DFT results

compound & system & functional & remark & result \\
\hline
silicon (100) surface in the 2×1 reconstruction with one chlorine atom at each end of every dimer & etch step (*Si)2(*SiCl)SiCl + MeOH(g) → (*Si)2(*SiCl)Si(OCH3) + HCl(g) (MeOH replacing Cl), 1.18 nm² slab model & transition-state theory on HSE06-D3(BJ)//r²SCAN+rVV10 & r2SCAN+rVV10 missed its lab check on barriers & log10 of the rate of crossing the barrier in s⁻¹ (from the gas at 1 Torr, per free site, 25 °C) -7.8; log10 of the rate of crossing the barrier in s⁻¹ (from the gas at 1 Torr, per free site, 250 °C) -4.0; log10 of the rate of crossing the barrier in s⁻¹ (from the gas at 1 Torr, per free site, 600 °C) -1.9; log10 of the rate constant of crossing the barrier in s⁻¹ (from the adsorbed state, 25 °C) -0.6; log10 of the rate constant of crossing the barrier in s⁻¹ (from the adsorbed state, 250 °C) 4.0 \\
a-SiO$_{2}$ (4.1 OH/nm²) & etch step (*O)3SiF + FNO(g) → (*O)2SiF2 + *ONO (FNO breaking the Si-O back bond), cleavage of the 1.60 Å bond of the Si initially coordinated by F at 1.58 Å and O at 1.60, 1.61 and 1.63 Å, cell area 1.45 nm² & transition-state theory on HSE06-D3(BJ)//r²SCAN+rVV10 with a ωB97M-V cluster correction & r2SCAN+rVV10 missed its lab check on barriers; a lower path may exist; one patch of a glass that a learned potential made; one site of one small amorphous model; the reference surface relaxed to a lower form; the surface is metastable, as it has a lower form & log10 of the rate of crossing the barrier in s⁻¹ (from the gas at 1 Torr, per free site, 25 °C) -1.8; log10 of the rate of crossing the barrier in s⁻¹ (from the gas at 1 Torr, per free site, 250 °C) -0.5; log10 of the rate of crossing the barrier in s⁻¹ (from the gas at 1 Torr, per free site, 600 °C) 0.4; log10 of the rate constant of crossing the barrier in s⁻¹ (from the adsorbed state, 25 °C) 2.9; log10 of the rate constant of crossing the barrier in s⁻¹ (from the adsorbed state, 250 °C) 6.5; log10 of the rate constant of crossing the barrier in s⁻¹ (from the adsorbed state, 600 °C) 8.3 \\
Si0.5Ge0.5(100)-(2×1), with one H on each dimer atom & etch step (*Ge)(*GeH)(*Si)SiF + HF(g) → (*Ge)(*GeH)SiF2 + *SiH (HF breaking the Si-Si back bond), at the Si that starts bonded to F at 1.61, Si at 2.36, Ge at 2.40 and Ge at 2.46 Å, whose 2.36 Å bond breaks, 1.22 nm² cell & transition-state theory on r²SCAN+rVV10 & this method missed its lab check on barriers; one random arrangement of the alloy & log10 of the rate of crossing the barrier in s⁻¹ (from the gas at 1 Torr, per free site, 25 °C) -15.0; log10 of the rate of crossing the barrier in s⁻¹ (from the gas at 1 Torr, per free site, 250 °C) -7.3; log10 of the rate of crossing the barrier in s⁻¹ (from the gas at 1 Torr, per free site, 600 °C) -3.0; log10 of the rate constant of crossing the barrier in s⁻¹ (from the adsorbed state, 25 °C) -11.4; log10 of the rate constant of crossing the barrier in s⁻¹ (from the adsorbed state, 250 °C) -1.1; log10 of the rate constant of crossing the barrier in s⁻¹ (from the adsorbed state, 600 °C) 4.3 \\